First-principles data

CsRbAuCl(11-20) surface [R3m], 7.2 Å thick by r2SCAN → ionization potential 4.63 eV
LaYBi [P4/nmm] by PBEsol → density of states within about 0.4 eV of the Fermi energy 1.108 states/eV per atom, modulus of rigidity (Hill average) 29.51 GPa, E_VRH 75.37 GPa, elastic stiffness constant C11 87.92 GPa, elastic stiffness constant C12 50.15 GPa, elastic stiffness constant C13 27.80 GPa
MgZr3N [Pm-3m] by r2SCAN+rVV10+SOC → density of states within about 0.4 eV of the Fermi energy 0.532 states/eV per atom
Y2Pd6P3 [P31m], S-on-P substitution (S_P), 1 in every 9 substituted by HSE06 → substitutional energy 0.54 eV
Pt5Al [P4/mmm], neutral Al-site vacancy (V_Al), cell size N_atoms = 54 by r2SCAN → mean radial displacement of the defect's first coordination shell (positive outward) -0.040 Å, largest displacement of a host atom 0.127 Å
Cd5S3SeTe [Imm2], (010) surface, 4.3 Å film by r2SCAN+D3(BJ)-ATM → E_vac − E_CBM 3.59 eV
Ti2MoC2Si [P3m1], Ga-on-Si substitution (Ga_Si) (6-fold site), 1 in every 8 substituted by SevenNet-l3i5 (machine-learned potential) → substitutional energy 0.07 eV
Nb5Mo [Cmmm] by MACE-MPA-0 (machine-learned potential) → formation energy per atom -0.04 eV per atom